Computed values

HSE06 gives the (100) face of CoAu₃Cu₂Sn₆ (C2/m, #12) (film 6.5 angstroms in thickness) a density of states within about 0.2 eV of the Fermi level of 0.389 states/eV per atom.
PBEsol gives the (100) surface of Fe2Co2Ni (I4mm) (7.4 Å film) a density of states within about 0.2 eV of the Fermi level of 1.069 states/eV per atom, a spin polarisation near the Fermi level of -59.16 % and a largest spin moment on one atom of 2.860 μB.
PBEsol predicts that Fe₃B₂ (P4/mbm, #127) has a density of states within about 0.2 eV of the Fermi level of 0.821 states/eV per atom, a spin polarisation near the Fermi level of -25.30 %, a shear modulus (Hill average) of 140.0 GPa, a Young's modulus (Hill average) of 355.7 GPa, an elastic constant C11 of 429.4 GPa and an elastic constant C12 of 164.4 GPa.
HSEsol gives the (101̄0) face of Ca₄Mg₃ (R3̄, #148) (film 8.6 angstroms in thickness) a density of states within about 0.2 eV of the Fermi level of 0.711 states/eV per atom.